An O atom (bonded to 1 In and 2 Ga; 3.65 Å from the defect) at an O vacancy holding two H (charge +2; as one H on metal and a hydroxyl; the missing O was bonded to 1 Ga and 2 Zn; nearest metals Ga at 2.1 Å, Zn at 2.2 Å, Zn at 2.5 Å, Zn at 3.3 Å and Ga at 3.9 Å) in InGaZnO4 (amorphous, low density, 5.53 g/cm³) was studied in r2SCAN (remark: such values missed their lab check; a learned potential made the glass), where its ¹⁷O quadrupole coupling C_Q (eQV_zz/h) equals 4.47 MHz and its asymmetry parameter η of the electric field gradient tensor equals 0.49. Within HSE06 on r2SCAN geometries, an O atom (bonded to 2 In and 1 Ga; 2.92 Å from the defect) at an O vacancy holding one H (charge +1; as H on metal; the missing O was bonded to 2 In, 1 Ga and 1 Zn; nearest metals Zn at 1.8 Å, In at 2.0 Å, In at 2.1 Å, Ga at 2.8 Å and Ga at 3.5 Å) in amorphous InGaZnO_x (In/Ga/Zn molar ratio 3/1/2) (remark: such values missed their lab check; a learned potential made the glass) is found to have a ¹⁷O quadrupole coupling C_Q (eQV_zz/h) of 4.86 MHz. Within HSE06 on r2SCAN geometries, an O atom (bonded to 3 In and 1 Zn; 3.33 Å from the defect) at interstitial H (charge -1; as H on metal; nearest metals Zn at 1.7 Å, Zn at 1.7 Å, Ga at 2.5 Å, Zn at 3.0 Å and Ga at 3.2 Å) in amorphous InGaZnO_x (In/Ga/Zn molar ratio 1/1/2) (remark: such values missed their lab check; a learned potential made the glass; usually not the lowest form at this charge) is found to have a ¹⁷O quadrupole coupling C_Q (eQV_zz/h) of -2.81 MHz. Within HSE06 on r2SCAN geometries, an O atom (bonded to 2 In and 2 Zn; 3.39 Å from the defect) at an O vacancy (charge +2; the missing O was bonded to 4 Zn; nearest metals Zn at 2.4 Å, Zn at 2.5 Å, Zn at 2.6 Å, Zn at 2.6 Å and Zn at 3.3 Å) in non-crystalline In-Zn oxide of metal composition In:Zn = 1:3 (remark: such values missed their lab check; a learned potential made the glass; includes a lasting rearrangement of the glass) is found to have a ¹⁷O quadrupole coupling C_Q (eQV_zz/h) of 2.26 MHz. An O atom (bonded to 3 In and 1 Ga at 1.90 to 2.30 Å) in amorphous InGaZnO_x (In/Ga/Zn molar ratio 4/1/1) (defect-free, quenched sample 4) was studied in HSE06 on r2SCAN geometries (remark: such values missed their lab check; a learned potential made the glass), where its ¹⁷O quadrupole coupling C_Q (eQV_zz/h) equals 2.07 MHz. Within HSE06 on r2SCAN geometries, an O atom (bonded to 2 In and 1 Ga; 3.87 Å from the defect) at interstitial H (charge -1; as a hydroxyl; nearest metals In at 2.6 Å, In at 2.7 Å, Ga at 2.8 Å, In at 2.8 Å and In at 3.0 Å) in non-crystalline In-Ga oxide of metal composition In:Ga = 1:1 (remark: such values missed their lab check; a learned potential made the glass; the structure isn't a minimum in HSE06; metals trap two of the electrons, and in HSE06 such forms are almost never as stable as charge +1; includes a lasting rearrangement of the glass) is found to have a ¹⁷O quadrupole coupling C_Q (eQV_zz/h) of 4.96 MHz. Within r2SCAN, an O atom (bonded to 2 Ga and 2 Zn; to 1 Ga and 3 Zn without the defect; 2.69 Å from the defect) at an O vacancy holding two H (charge 0; as two H on metals; the missing O was bonded to 2 Ga and 1 Zn; nearest metals Ga at 1.9 Å, Zn at 1.9 Å, Ga at 2.2 Å, Ga at 2.8 Å and In at 3.6 Å) in amorphous InGaZnO_x (In/Ga/Zn molar ratio 2/1/1) (remark: such values missed their lab check; a learned potential made the glass; includes a lasting rearrangement of the glass; the sign means little, as η is near 1) is found to have a ¹⁷O quadrupole coupling C_Q (eQV_zz/h) of -2.28 MHz and an asymmetry parameter η of the electric field gradient tensor of 0.90. An O atom (bonded to 2 In and 1 Zn; 2.29 Å from the defect) at an O vacancy (charge +2; the missing O was bonded to 1 In, 1 Ga and 2 Zn; nearest metals Zn at 1.7 Å, Zn at 2.1 Å, Ga at 2.3 Å, In at 2.7 Å and Zn at 3.1 Å) in amorphous In-Ga-Zn oxide (In:Ga:Zn = 1:1:4) was studied in r2SCAN (remark: such values missed their lab check; a learned potential made the glass), where its ¹⁷O quadrupole coupling C_Q (eQV_zz/h) equals 4.62 MHz and its asymmetry parameter η of the electric field gradient tensor equals 0.54. Within LAK on r2SCAN geometries, an O atom (bonded to 2 In and 1 Ga; 3.18 Å from the defect) at an O vacancy (charge +2; the missing O was bonded to 3 In; nearest metals In at 2.3 Å, In at 2.5 Å, In at 2.7 Å, Ga at 3.3 Å and Ga at 3.9 Å) in amorphous InGaZnO_x (In/Ga/Zn molar ratio 1/2/1) (remark: such values missed their lab check; a learned potential made the glass) is found to have a ¹⁷O quadrupole coupling C_Q (eQV_zz/h) of 5.05 MHz. An O atom (bonded to 4 Zn at 1.93 to 2.07 Å) in non-crystalline Ga-Zn oxide of metal composition Ga:Zn = 1:5 (defect-free, quenched sample 2) was studied in r2SCAN (remark: such values missed their lab check; a learned potential made the glass), where its ¹⁷O quadrupole coupling C_Q (eQV_zz/h) equals -3.23 MHz and its asymmetry parameter η of the electric field gradient tensor equals 0.16. Within r2SCAN, an O atom (bonded to 3 In at 2.07 to 2.08 Å) in amorphous InGaZnO_x (In/Ga/Zn molar ratio 3/1/1) (defect-free, quenched sample 2) (remark: such values missed their lab check; a learned potential made the glass) is found to have a ¹⁷O quadrupole coupling C_Q (eQV_zz/h) of 5.04 MHz and an asymmetry parameter η of the electric field gradient tensor of 0.13. An O atom (bonded to 3 In and 1 Ga; 3.14 Å from the defect) at an O vacancy (charge 0; the missing O was bonded to 3 In and 1 Zn; nearest metals In at 1.7 Å, In at 1.8 Å, In at 2.7 Å, Zn at 2.7 Å and In at 3.6 Å) in amorphous InGaZnO_x (In/Ga/Zn molar ratio 5/1/3) was studied in HSE06 on r2SCAN geometries (remark: such values missed their lab check; a learned potential made the glass), where its ¹⁷O quadrupole coupling C_Q (eQV_zz/h) equals -1.79 MHz. An O atom (bonded to 3 Ga; 3.74 Å from the defect) at an O vacancy holding one H (charge -1; as H on metal; the missing O was bonded to 3 Ga; nearest metals Ga at 1.6 Å, Ga at 1.9 Å, Ga at 2.4 Å, Ga at 3.2 Å and Ga at 3.5 Å) in amorphous form of Ga2O3 was studied in HSE06 on r2SCAN geometries (remark: such values missed their lab check; a learned potential made the glass; metals trap two of the electrons, and in HSE06 such forms are almost never as stable as charge +1; the sign means little, as η is near 1), where its ¹⁷O quadrupole coupling C_Q (eQV_zz/h) equals -5.08 MHz. Within LAK on r2SCAN geometries, an O atom (bonded to 4 In; 2.98 Å from the defect) (the higher in coupling of 2 such) at an O vacancy holding one H (charge +1; as H on metal; the missing O was bonded to 3 In; nearest metals In at 2.3 Å, In at 2.7 Å, In at 2.8 Å, In at 2.8 Å and In at 3.6 Å) in amorphous form of In2O3 (remark: such values missed their lab check; a learned potential made the glass) is found to have a ¹⁷O quadrupole coupling C_Q (eQV_zz/h) of 2.65 MHz. An O atom (bonded to 2 In and 2 Ga; 3.36 Å from the defect) at interstitial H (charge -1; as H on metal; nearest metals Ga at 1.5 Å, Zn at 2.6 Å, Ga at 3.0 Å, Ga at 3.0 Å and Ga at 3.1 Å) in amorphous In-Ga-Zn oxide (In:Ga:Zn = 1:3:2) was studied in LAK on r2SCAN geometries (remark: such values missed their lab check; a learned potential made the glass; usually not the lowest form at this charge), where its ¹⁷O quadrupole coupling C_Q (eQV_zz/h) equals -0.50 MHz.